{"formula": "a-InGaZnO₄ (low density, 4.75 g/cc)", "case": "Zn atom (bonded to 4 O; 3.82 Å from the defect) at an O vacancy holding two H (charge 0; as two H on metals; the missing O was bonded to 2 In and 1 Ga; nearest metals Ga at 1.9 Å, In at 2.3 Å, In at 2.3 Å, In at 3.5 Å and Zn at 4.0 Å)", "xc": "HSE06 on r2SCAN geometries", "remark": "such values missed their lab check; a learned potential made the glass", "⁶⁷Zn quadrupole coupling constant (C_Q) [MHz]": 22.5}